Calculations on Hf3InN in Cmcm, #63 with r²SCAN+SOC yield a DOS within ~0.4 eV of EF of 0.468 states/eV per atom.

With DD-r²SCANH, we obtain for LiHfIrSn in F-43m, #216 a calculated band gap Eg of 2.30 eV.

Calculations on HgGeO3 in R-3c with WC yield a highest Γ-point phonon frequency of the simulation cell of 688.5 cm⁻¹.

With PBEsol, we obtain for Mg6Pd2Cu in P-3m1, #164 a DOS within ~0.2 eV of EF of 0.362 states/eV per atom.

Calculations on monoclinic NiP2 with CAM-B3LYP (remark: doubtful: it includes the strain energy of another functional's geometry) yield an energy relative to the pyrite phase of -172.1 meV atom⁻¹.

Calculations on Nb2BP in P63/mmc with MS-PBEl yield an average volume per atom of 14.1 Å3/atom.

Calculations on BeCd4Se3Te2 in Imm2 (at 2 GPa) with PET-OMat-S (machine-learned potential) yield an average volume per atom of 28.3 Å3/atom.

Calculations on TiCuZnGa in Pmmm, #47 with PET-OMat-S (machine-learned potential) (remark: without LO-TO splitting) yield a highest Γ-point phonon frequency of 281 cm⁻¹.

With PBEsol, we obtain for ZrMo2SiC4 in P3m1, #156 ((10-10) plane strained biaxially by -1%) a softest optical mode frequency at q = 0 (negative if unstable) of 84.08 cm⁻¹.

Calculations on ZrGe4SiN8 in R3m, #160 with PET-OMat-S (machine-learned potential) yield an E_f of -0.27 eV/atom.

Calculations on AgBTe2 in I-42d, #122 with OFR2 (remark: doubtful) yield an electron band mass of 0.20 m_0.

With PBEsol, we obtain for Sr2BaAl in P4mm, #99 a calculated density of 3.338 g/cm^3, an average nearest-neighbor distance of 3.571 angstrom, a lattice parameter a of 4.058 angstrom, a lattice constant c of 10.26 angstrom and an average distance from the Ba site to its 13 nearest neighbors of 3.978 angstrom.